crystal & system & theory & remark & result \\
\hline
β-phase Si3N4(0001) with mixed surface termination, 6.0 NH2 plus 6.0 NH per nm² & etch step (*N)2(*NH)SiF + HF(g) + HF(g) → (*N)(*NH)SiF2 + *NH + HF(g) (HF breaking the Si-N back bond (to *N), with a second HF as the proton's relay), in-plane supercell area: 1.50 nm2 & rev-vdW-DF2//r²SCAN+rVV10 & r2SCAN+rVV10 missed its lab check on barriers; a barrierless path may exist; a better way to the gas may need less; a higher saddle may lie on the way; the saddle covers only part of the step & overall activation barrier including product desorption (maximum energy increase from any state to a subsequent one) 1.86 eV \\
fluorinated α-phase Al2O3(0001) with 10.2 F per square nanometre & ligand transfer F* + Al(CH3)3 → CH3* + AlF(CH3)2, which hands CH3 to a top Al atom (originally bonded to 2 O and 2 F), in-plane supercell area: 1.37 nm2 & HSE06-D3(BJ)//r²SCAN+rVV10 & r2SCAN+rVV10 missed its lab check on barriers; a higher saddle may lie on the way; a more strongly bound state lies off this path; the saddle may be that of another motion; the starting site has a lower form & overall activation barrier including product desorption (maximum energy increase from any state to a subsequent one) 1.13 eV \\
hydroxylated wurtzite ZnO(10-10), with 3.0 terminal OH, 3.0 bridging OH and 3.0 H2O per nm² & reaction O-H* + Ta(NMe2)5 → O-Ta(NMe2)4* + HNMe2 (first ligand exchange), 1.34 nm² cell & RPBE//r²SCAN+rVV10 & r2SCAN+rVV10 missed its lab check on barriers; a barrierless path may exist; the path ends above the lowest product, and the step's own rise may be far lower & effective energy barrier including the desorption step (largest climb from any state to any later state) 1.61 eV \\
inward diffusion of O at the Ru(0001) surface & the most weakly bound atom of an adsorbed layer of 10.5 O atoms/nm² (6 per cell), with the others left on the surface, from its most stable site on the surface to that up to 2.15 Å deep & BEEF-vdW on rescaled rev-vdW-DF2 geometries & not checked against measurements & overall activation barrier Ea (not ZPE-corrected) 3.63 eV \\
Si0.5Ge0.5(100)-(2×1), with one F on each dimer atom & etch step (*Ge)GeF3 + F(g) → *Ge• + GeF4(g) (F• breaking the last Ge-Ge back bond; once the site has reacted with 2 F2), in-plane supercell area: 1.22 nm2 & RPBE//r²SCAN+rVV10 & r2SCAN+rVV10 missed its lab check on barriers; no saddle was found; one random arrangement of the alloy; other bonds change too; semilocal DFT tends to lower or remove radicals' barriers & overall activation barrier including product desorption (maximum energy increase from any state to a subsequent one) 0.00 eV \\
ZnF2(110) slab & ligand transfer F* + SiCl4 → Cl* + SiFCl3, which hands Cl to a top Zn atom (originally bonded to 5 F), in-plane supercell area: 1.65 nm2 & ωB97M-V//r²SCAN+rVV10 & r2SCAN+rVV10 missed its lab check on barriers; a more strongly bound state lies off this path & overall activation barrier including product desorption (maximum energy increase from any state to a subsequent one) 0.60 eV \\
outward diffusion of C at the ferromagnetic Ni(111) surface & 2.1 C atoms/nm², from its most stable site 2.15 to 4.3 Å deep to that up to 2.15 Å deep & RPBE on rescaled rev-vdW-DF2 geometries & the same calculation in rev-vdW-DF2 missed its lab check & overall activation barrier Ea (not ZPE-corrected) 1.80 eV \\
hydroxylated anatase-phase TiO2 (001), terminal OH site density 4.7 per nm² & reaction O-H* + O-Ti(OH)3* → (O)2Ti(OH)2* + H2O (condensation; following O-H* + TiCl4 → O-TiCl3* + HCl and then O-TiCl3* + H2O → O-TiCl2(OH)* + HCl and then O-TiCl2(OH)* + H2O → O-TiCl(OH)2* + HCl and then O-TiCl(OH)2* + H2O → O-Ti(OH)3* + HCl; the grafted Ti is bonded to two O of the surface), 1.28 nm² simulation cell & RPBE//r²SCAN+rVV10 & not checked against measurements; the path ends above the lowest product, and the step's own rise may be far lower & effective energy barrier including the desorption step (largest climb from any state to any later state) 1.45 eV \\
outward migration of fluorine at the aluminum-terminated θ-CuAl2(001) surface & most weakly bound atom of a 9.6 atoms/nm² F adlayer (7 per cell), the rest remaining adsorbed, from its most stable site at a depth of 2.15–5 Å to its most stable subsurface site within 2.15 Å of the surface & rev-vdW-DF2 & not checked against measurements; the layer reconstructs the surface, and other reconstructions may be lower; a whole plane shifted sideways, so it may depend on the slab's size; the saddle leads to a state with a displaced host atom & overall activation barrier Ea (not ZPE-corrected) 0.44 eV; ΔE_ZPE (transition state minus initial state) -0.01 eV \\
inward O diffusion step at the Ti5Si3(0001) surface terminated by Si and Ti & 2.1 O/nm², most stable site at depth ≤ 2.15 Å → most stable site at 2.15–4.3 Å depth & BEEF-vdW on rescaled rev-vdW-DF2 geometries & not checked against measurements & overall activation barrier Ea (not ZPE-corrected) 2.59 eV \\
H/Si(111) at a coverage of one H on every top-layer Si atom & etch step (*Si)Ge(OH)3 + H(g) → *Si• + GeH(OH)3(g) (H• breaking the last Ge-Si back bond, from the Ge side), lateral cell size: 1.15 nm² & RPBE//r²SCAN+rVV10 & r2SCAN+rVV10 missed its lab check on barriers; for an etchant aimed at that atom, though a free one may go elsewhere; no saddle was found; semilocal DFT tends to lower or remove radicals' barriers & overall Ea (max. rise from any state to a later one, incl. desorption) 0.00 eV \\
outward hopping of atomic F at the Mo(111) facet & most weakly bound atom of a 5.8 atoms/nm² F adlayer (3 per cell), the rest remaining adsorbed, from its most stable site at a depth of 2.15–4.3 Å to its most stable subsurface site within 2.15 Å of the surface & rev-vdW-DF2 & not checked against measurements & overall activation barrier Ea (not ZPE-corrected) 0.32 eV; ΔE_ZPE (transition state minus initial state) -0.02 eV; prefactor of the rate constant at 300 °C 7.7e+12 s⁻¹ \\
outward migration of atomic fluorine at the silicon-terminated (011) surface of IrSi & cell axes ordered b < a < c, 5.1 atoms/nm² of F (4 per cell), weakest-bound adatom, from the most stable site no deeper than 2.15 Å out to the most stable surface site, remaining adatoms on the surface & r²SCAN+rVV10 on rescaled rev-vdW-DF2 geometries & not checked against measurements; a host atom moved far off its site; a lower route may have been missed & overall activation barrier Ea (not ZPE-corrected) 1.85 eV \\
fluorinated monoclinic HfO2(-111), with 18.3 F per nm² & ligand transfer F* + AlCl2(CH3) → Cl* + AlFCl(CH3), which hands Cl to a top Hf atom (originally bonded to 5 F and 3 O), 1.31 nm² cell & rev-vdW-DF2//r²SCAN+rVV10 & r2SCAN+rVV10 missed its lab check on barriers; a higher saddle may lie on the way; a lower path may exist; a more strongly bound state lies off this path; other bonds change too; the barrier may be largely the molecule's release from another site; the starting site has a lower form; the surface is metastable, as it has a lower form & overall activation barrier including product desorption (maximum energy increase from any state to a subsequent one) 1.56 eV \\
amorphous form of AlOF & ligand transfer F* + Ga(CH3)3 → CH3* + GaF(CH3)2, which hands CH3 to a top Al atom (originally bonded to 4 F and 2 O), in-plane supercell area: 1.39 nm2 & rev-vdW-DF2//r²SCAN+rVV10 & r2SCAN+rVV10 missed its lab check on barriers; a higher saddle may lie on the way; a lower path may exist; a more strongly bound state lies off this path; one site of one small amorphous model; the barrier may be largely the molecule's release from another site; the ligand ends on another atom; the starting site has a lower form & overall activation barrier including product desorption (maximum energy increase from any state to a subsequent one) 1.48 eV \\
LiF(100) slab & ligand transfer F* + Hacac → acac* + HF, which hands acac to a top Li atom (originally bonded to 5 F), in-plane supercell area: 1.18 nm2 & RPBE//r²SCAN+rVV10 & r2SCAN+rVV10 missed its lab check on barriers; a higher saddle may lie on the way; a lower path may exist; includes a rearrangement after desorption; the barrier may be largely the molecule's release from another site; the saddle may be that of another motion & overall activation barrier including product desorption (maximum energy increase from any state to a subsequent one) 1.90 eV \\
non-crystalline InGaZnO4 with 6.9 surface OH per nm² & reaction O-H* + Ta(NMe2)5 → O-Ta(NMe2)4* + HNMe2 (first ligand exchange), 1.16 nm² simulation cell & rev-vdW-DF2//r²SCAN+rVV10 & r2SCAN+rVV10 missed its lab check on barriers; a barrierless path may exist; one patch of a glass that a learned potential made; other bonds change too; the saddle may be that of another motion & effective energy barrier including the desorption step (largest climb from any state to any later state) 0.44 eV \\
zinc-blende ZnS(110), with one H2S for each top Zn, a third of them split into SH and H & etch step *Zn + *SH + HF(g) + HF(g) → *Zn-F + HF(g) + H2S(g) (HF turning SH into H2S, with a second HF as the proton's relay), 1.22 nm² cell & r²SCAN+rVV10 & not checked against measurements; a better way to the gas may need less; a lower path may exist; other bonds change too; the products lie above the transition state; the reference surface relaxed to a lower form; the saddle covers only part of the step & overall activation barrier including product desorption (maximum energy increase from any state to a subsequent one) 1.93 eV \\
α-cristobalite SiO2(101) with single silanols (one OH per surface Si) at 4.9 per nm² & reaction O-H* + Mn(EtCp)2 → O-Mn(EtCp)* + EtCpH (first ligand exchange), 1.63 nm² simulation cell & ωB97M-V//r²SCAN+rVV10 & r2SCAN+rVV10 missed its lab check on barriers; a higher saddle may lie on the way; a spin crossing wasn't calculated; the path ends above the lowest product, and the step's own rise may be far lower & effective energy barrier including the desorption step (largest climb from any state to any later state) 1.21 eV \\
hydroxylated β-Ga2O3(010), with 5.8 terminal OH and 5.8 bridging OH per nm² & reaction O-H* + Ti(OiPr)4 → O-Ti(OiPr)3* + iPrOH (first ligand exchange), 1.37 nm² cell & RPBE//r²SCAN+rVV10 & r2SCAN+rVV10 missed its lab check on barriers; the path ends above the lowest product, and the step's own rise may be far lower & effective energy barrier including the desorption step (largest climb from any state to any later state) 1.49 eV \\
LaF3(0001) & ligand transfer F* + SiF2Cl2 → Cl* + SiF3Cl, which hands Cl to a top La atom (originally bonded to 9 F), 1.33 nm² cell & r²SCAN+rVV10 & this method missed its lab check on barriers; a higher saddle may lie on the way; a more strongly bound state lies off this path; other bonds change too & overall activation barrier including product desorption (maximum energy increase from any state to a subsequent one) 0.55 eV \\
bulkward diffusion of Cl at tetragonal-phase MoSi2(110) (Mo/Si termination) & 1.9 Cl/nm², surface → subsurface (2.15–4.3 Å), most stable sites & rev-vdW-DF2 & not checked against measurements; a lower route may have been missed; the saddle leads to a state with a displaced host atom & overall activation barrier Ea (not ZPE-corrected) 9.46 eV; ΔE_ZPE (transition state minus initial state) 0.02 eV; prefactor of the rate constant at 300 °C 3.3e+11 s⁻¹ \\
S diffusion toward the bulk at the N-terminated (10-11) face of ε-phase TaN & 1.2 S/nm², surface → subsurface (2.15–4.3 Å), most stable sites & RPBE on rescaled rev-vdW-DF2 geometries & not checked against measurements; the saddle leads to a state with a displaced host atom & overall activation barrier Ea (not ZPE-corrected) 9.53 eV \\
α-AlF3(01-12) with a single AlF3 ad-unit & ligand transfer F* + Si(CH3)3(NMe2) → NMe2* + SiF(CH3)3, which hands NMe2 to the added Al atom (originally bonded to 5 F), in-plane supercell area: 1.92 nm2 & RPBE//r²SCAN+rVV10 & r2SCAN+rVV10 missed its lab check on barriers; the product has a lower form & overall activation barrier including product desorption (maximum energy increase from any state to a subsequent one) 1.88 eV \\
hydrogen in-diffusion at the Si/Ti-terminated C54-TiSi2(131) surface & axes a < b < c, the most weakly bound atom of an adsorbed layer of 9.5 H atoms/nm² (7 per cell), with the others left on the surface, from its most stable site up to 2.15 Å deep to that 2.15 to 4.3 Å deep & rev-vdW-DF2 & not checked against measurements & overall activation barrier Ea (not ZPE-corrected) 0.48 eV; ΔE_ZPE (transition state minus initial state) 0 eV; prefactor of the rate constant at 300 °C 7.3e+12 s⁻¹ \\
PbF2(111) in the β phase & ligand transfer F* + SiHCl(CH3)2 → Cl* + SiHF(CH3)2, which hands Cl to a top Pb atom (originally bonded to 7 F), in-plane supercell area: 1.35 nm2 & rev-vdW-DF2//r²SCAN+rVV10 & r2SCAN+rVV10 missed its lab check on barriers; a more strongly bound state lies off this path & overall activation barrier including product desorption (maximum energy increase from any state to a subsequent one) 0.60 eV \\
N migration (inward) at Al3Ti(110) (Al termination) & N at 1.4 at./nm², from its strongest binding site on the surface to its strongest within 2.15 Å below it & rev-vdW-DF2 & not checked against measurements & overall activation barrier Ea (not ZPE-corrected) 0.93 eV; ΔE_ZPE (transition state minus initial state) -0.03 eV; prefactor of the rate constant at 300 °C 8.7e+12 s⁻¹ \\
amorphous Si2N2O surface with 1.7 NH2/nm², 3.4 OH/nm² and 3.4 NH/nm² & etch step (*O)SiF3 + HCl(g) → *OH + SiClF3(g) (HCl breaking the last Si-O back bond; once the site has reacted with 2 HF; the site also has a dative bond to *NH2), at the Si initially bonded to F at 1.64, 1.64 and 1.67 Å, N at 1.75 Å and O at 1.77 Å, breaking its 1.77 Å bond, 1.18 nm² cell & r²SCAN+rVV10 & this method missed its lab check on barriers; a higher saddle may lie on the way; a proton is already shared or passed in the adsorbed state; includes a rearrangement after desorption; its edge-sharing tetrahedra may be unusually reactive; one patch of a glass that a learned potential made; one site of one small amorphous model; other bonds change too; the reference surface relaxed to a lower form; the surface is metastable, as it has a lower form & overall Ea (max. rise from any state to a later one, incl. desorption) 2.94 eV \\
in-diffusion of B at Ni-terminated δ-Ni2Si(100) & b<a<c axes, B at 1.9 atoms per nm², from the minimum-energy site in the 0–2.15 Å depth range to the minimum-energy site in the 2.15–4.3 Å depth range & RPBE on rescaled rev-vdW-DF2 geometries & not checked against measurements; a whole plane shifted sideways, so it may depend on the slab's size & overall activation barrier Ea (not ZPE-corrected) 1.96 eV \\
4H-SiC(0001), with one H on each top Si atom & etch step (*C)3Si• + IF5(g) → (*C)3SiF + IF4(g) (the dangling bond taking F from IF5), 0.98 nm² cell & HSE06-D3(BJ)//r²SCAN+rVV10 with a ωB97M-V cluster correction & r2SCAN+rVV10 missed its lab check on barriers; no saddle was found; on the hexagonally stacked one of this polytype's two terraces; semilocal DFT tends to lower or remove radicals' barriers & overall Ea (max. rise from any state to a later one, incl. desorption) 0.39 eV \\
amorphous form of GaF3 & ligand transfer F* + TiCl4 → Cl* + TiFCl3, which hands Cl to a top Ga atom (originally bonded to 5 F), in-plane supercell area: 1.39 nm2 & r²SCAN+rVV10 & this method missed its lab check on barriers; a higher saddle may lie on the way; a ligand has nearly transferred in the adsorbed state; a lower path may exist; a more strongly bound state lies off this path; one site of one small amorphous model; the barrier may be largely the molecule's release from another site; the saddle may be that of another motion & overall activation barrier including product desorption (maximum energy increase from any state to a subsequent one) 0.87 eV \\
Ta(110) whose terrace holds 3.3 Br atoms per nm² & etch step *TaBr2 + *Br → TaBr3(g) (the Ta is an adatom, and takes Br from the terrace), in-plane supercell area: 1.23 nm2 & r²SCAN+rVV10 & not checked against measurements; other bonds change too; the open-shell product is less sure & overall activation barrier including product desorption (maximum energy increase from any state to a subsequent one) 5.81 eV \\